Calculated properties

Within r2SCAN, an Ag_Mg center in Ba2MgAu3Zn4 [P-4m2] (1 out of 4) is found to have a length of lattice vector a of 4.490 Å, a c of 11.38 Å, an average bond length at the dopant site (4 nearest neighbors) of 2.640 Å and a relative change in mean atomic volume of -0.435 %.
A Mo_Zr center in Sc2ZrN3 [P-3m1] (1 out of 4) was studied in r2SCAN, where its length of lattice vector a equals 3.178 Å, its c equals 7.814 Å, its average bond length at the dopant site (6 nearest neighbors) equals 2.271 Å and its relative change in mean atomic volume equals -1.780 %.